Calculated properties

Task: estimate the HSE06 result for the (100) facet of CaMnFeGe₂ (I-4m2, No. 119) (7.7 Å thick film).
Answer: average DOS within approximately ±0.2 eV of the Fermi level 0.331 states/eV per atom, electron spin polarization in an energy window around EF 22.00 % and largest local spin magnetic moment μ_spin 3.788 μB